Simulation summary

With HSE, we obtain for BiSc5Sb4 (space group Immm, no. 71) a calculated band gap of 0.0 eV. With HSE, we obtain for ScCuSrTe2Se (space group Cmcm, no. 63) a calculated band gap of 1.0 eV. Calculations on LaLiPH (space group P4/nmm, no. 129) with r²SCAN yield a calculated band gap of 0.8 eV. With r²SCAN, we obtain for AlEu (space group Pmmn, no. 59) a calculated band gap of 0.0 eV. With r2SCAN+rVV10, we obtain for HgCd2In2Br6 (space group P2/m) a calculated band gap of 0.0 eV. With HSE, we obtain for Rb3FeCl5 (space group I422) a calculated band gap of 3.7 eV. Calculations on BaSi2O5 (space group Pnma) with GW (G0W0@r2SCAN) yield a calculated band gap of 8.0 eV. Calculations on BaInGe2S6 (space group C2/c) with HSE yield a calculated band gap of 0.0 eV. Calculations on C18H22CuN4O8 (space group P-1, no. 2) with HSE yield a calculated band gap of 3.7 eV. Calculations on PuPaGe2O8 (space group I-4m2, no. 119) with HSE yield a calculated band gap of 1.9 eV. Calculations on C14H8Cu2N14 (space group P21/c, no. 14) with HSE yield a calculated band gap of 3.5 eV. With HSE, we obtain for BaPb2P2 (space group R-3m) a calculated band gap of 0.4 eV. Calculations on Y6PSe3S2 (space group C2/m) with r²SCAN yield a calculated band gap of 0.0 eV. With HSE, we obtain for CdBiF6 (space group P-31c, no. 163) a calculated band gap of 0.9 eV. With HSE, we obtain for Sn2Mg2CaSr (space group P-3m1, no. 164) a calculated band gap of 0.0 eV. With HSE, we obtain for In2ZnSe2S2 (space group P1, no. 1) a calculated band gap of 2.2 eV. Calculations on SnGeSe2 (space group Pmc21, no. 26) with HSE yield a calculated band gap of 1.1 eV. Calculations on UAgSr2S5 (space group Cmc21, no. 36) with HSE yield a calculated band gap of 1.4 eV. Calculations on SrAs2O6 (space group P-31m, no. 162) with GW (G0W0@r2SCAN) yield a calculated band gap of 6.6 eV. Calculations on Sn2CuPt9 (space group P4/mmm, no. 123) with r²SCAN yield a calculated band gap of 0.0 eV. With HSE, we obtain for PuLi2Cs2S4 (space group C2/m, no. 12) a calculated band gap of 1.8 eV. With HSE, we obtain for Rb3Ca2PaSe6 (space group C2/m) a calculated band gap of 3.1 eV. Calculations on Np3ZnNa4N8 (space group R-3m, no. 166) with HSE yield a calculated band gap of 1.9 eV. Calculations on C14H16N6O4 (space group P21) with HSE yield a calculated band gap of 4.8 eV. With HSE, we obtain for WCoP8 (space group P-31c) a calculated band gap of 0.0 eV. Calculations on Ga2SrBa2O6 (space group I4/mmm, no. 139) with HSE yield a calculated band gap of 2.6 eV. Calculations on zinc blende InAs (space group F-43m, no. 216) with HSE yield a calculated band gap of 0.4 eV. In experiments on it, the band gap is 0.36 eV (cubic, 300 K). Calculations on CH3NH3F (space group R3m, no. 160) with HSE yield a calculated band gap of 8.0 eV. With HSE, we obtain for VAcSrO4 (space group I4mm, no. 107) a calculated band gap of 2.1 eV. With HSE, we obtain for C36H34O2 (space group P-1, no. 2) a calculated band gap of 2.4 eV. Calculations on C19H14O4 (space group P-1) with r2SCAN+rVV10 yield a calculated band gap of 2.9 eV. Calculations on Cs2SO3 (space group P-3m1) with HSE yield a calculated band gap of 5.6 eV.